K2NaPdF6 (space group I4/mmm)
functional: HSE06
calculated lowest direct bandgap: 2.75 eV